Simulation summary

[HSE06 (relaxed in HSE06) + transition-state theory with r²SCAN prefactors] interstitial H in amorphous In-Si oxide (In:Si = 14:1), mean over samples (remark: a learned potential made the glass; the activation energy is too high, to judge by measurements on In-Ga-Zn oxides): common logarithm of the defect's effective diffusion coefficient in cm² s⁻¹, 100 °C, EF = EC, trapping at charge -1 included = -17.8, common logarithm of the defect's effective diffusion coefficient in cm² s⁻¹, 200 °C, EF = EC, trapping at charge -1 included = -14.4, common logarithm of the defect's effective diffusion coefficient in cm² s⁻¹, 300 °C, EF = EC, trapping at charge -1 included = -12.1, common logarithm of the defect's effective diffusion coefficient in cm² s⁻¹, 400 °C, EF = EC, trapping at charge -1 included = -10.5
[HSE06 + transition-state theory with r²SCAN prefactors] H interstitial in 3:1:2 (In:Si:Zn) amorphous In-Si-Zn oxide, sample #5, 145 atoms (remark: a learned potential made the glass; the activation energy is too high, to judge by measurements on In-Ga-Zn oxides): common logarithm of the defect's effective diffusion coefficient in cm² s⁻¹, 100 °C, EF = EC, trapping at charge -1 included = -17.2, common logarithm of the defect's effective diffusion coefficient in cm² s⁻¹, 200 °C, EF = EC, trapping at charge -1 included = -13.9, common logarithm of the defect's effective diffusion coefficient in cm² s⁻¹, 300 °C, EF = EC, trapping at charge -1 included = -11.7, common logarithm of the defect's effective diffusion coefficient in cm² s⁻¹, 400 °C, EF = EC, trapping at charge -1 included = -10.2